Calculations on the vanadium ruthenium cobalt silicide VRuCoSi3 (R3m) (under 3 GPa) with DFT-PBEsol (remark: without LO-TO splitting) yield a top optical phonon of 378 cm⁻¹.